Computed values

RbMgBi (P4/nmm), -2.25% biaxial strain in the (110) plane
functional: GGA-PBEsol
total energy per atom referenced to zero strain: 5.412 meV/atom
⟨σ_∥⟩ (tension positive): -1.144 GPa

LiAcPH (P4/nmm, no. 129)
functional: SevenNet-0 (machine-learned potential)
lowest q = 0 optical phonon frequency ν_opt (minus sign if imaginary): 64.42 1/cm

Ti3NbPd2 (P4/mmm, no. 123)
functional: r²SCAN
E_form: -0.37 eV atom⁻¹

BaCuSi (P-6m2, no. 187)
functional: optB88-vdW
D(E) averaged from about 0.2 eV below to about 0.2 eV above E_F: 0.807 states/eV per atom
Fermi velocity averaged over the Fermi surface: 3.542 10⁵ m/s

ordered Ta0.25Nb0.75Mo (Pmmm, no. 47)
functional: HSE
lowest q = 0 optical phonon frequency ν_opt (minus sign if imaginary): 89.40 1/cm

Au3Sn6BiSb2 (C2/m, no. 12)
functional: r2SCAN+SOC
D(E) averaged from about 0.4 eV below to about 0.4 eV above E_F: 0.435 states/eV per atom

CdIn2SiO6 (R3, no. 146)
functional: r²SCAN
lowest q = 0 optical phonon frequency ν_opt (minus sign if imaginary): 103.4 1/cm
ε_∞ (isotropic average): 4.196
zero-frequency electronic refractive index (directional average): 2.049
optical birefringence (extraordinary minus ordinary): -0.056

CaZn2P2 (P-3m1, no. 164), +1.5% (0001) biaxial strain
functional: HSE06@PBE
theoretical band gap: 1.46 eV

CrGa4 (Im-3m)
functional: DFT-LDA
E_form: -0.18 eV atom⁻¹

InGa3Al2P6 (C222, no. 21)
functional: r²SCAN
hole effective mass (harmonic mean over directions): 0.312 m_0

Ba2AuO2Cl (R-3m, no. 166)
functional: GGA-PBEsol
lowest q = 0 optical phonon frequency ν_opt (minus sign if imaginary): 42.77 1/cm
ε_∞ (isotropic average): 3.795
zero-frequency electronic refractive index (directional average): 1.948
optical birefringence (extraordinary minus ordinary): -0.018

CsBe4P3 (P4/mmm, no. 123), -1% uniaxial strain parallel to [100]
functional: GAM
volume: 16.8 Å³ per atom

TiMoGe4 (C2/m, no. 12), in the unit cell of VMoGe4
functional: GGA-PBEsol
dimensionless electron–phonon coupling λ_el-ph: 0.252
electron mean free path (EMFP) at 300 K: 11.24 nm

W3Se2Te4 (P-6m2, no. 187), -2.4% uniaxial strain parallel to [0001]
functional: DFT-LDA
remark: without LO-TO splitting
highest-frequency Γ mode without LO–TO splitting: 295 1/cm

Y2VIr3 (R-3m)
functional: PBEsol+DMFT
maximum PM-phase persistent d-shell moment: 0.216 μ_B
maximum short-time (τ = 0) d-shell moment: 1.838 μ_B
mass enhancement factor: 1.108

In3Ga2AsSb4 (R3m, no. 160)
functional: HISS
theoretical band gap: 0.31 eV

AgZn2AlS3O (Cm, no. 8)
functional: GGA-PBEsol
remark: doubtful
static dielectric constant ε_0: 9.8

Ga5Al2As4Sb3 (R3m, no. 160), (10-10)-plane biaxial strain: -1.5%, cell clamped out of plane
functional: r²SCAN
remark: without LO-TO splitting
highest-frequency Γ mode without LO–TO splitting: 386 1/cm

Zr4V3CrGe4 (C2/m, no. 12), under an applied pressure of 5 GPa
functional: HISS
D(E) averaged from about 0.4 eV below to about 0.4 eV above E_F: 0.288 states/eV per atom

K4ZnSb2 (R-3m, no. 166)
functional: PET-MAD-S 1.6 (machine-learned potential)
single-crystal elastic constant C44: 2.36 GPa
polycrystalline Poisson's ratio ν (Hill average): 0.324
polycrystalline longitudinal sound velocity: 2.774 km s⁻¹
transverse wave speed c_T in a polycrystalline solid: 1.417 km s⁻¹
Debye temperature Θ_D from the average sound velocity: 135.3 K

MgSn4SeTe4 (I4mm, no. 107)
functional: HISS
volume: 30.1 Å³ per atom

Pb4GeSe2Te3 (R3m, no. 160)
functional: GGA-PBEsol
E_form: -0.37 eV atom⁻¹

CaLa2O4 (Fd-3m, no. 227)
functional: SevenNet-l3i5+D3(BJ) (machine-learned potential)
E_form: -3.26 eV atom⁻¹

B4AsSb3 (I-42m, no. 121)
functional: PBEsol+D3
theoretical band gap: 0.84 eV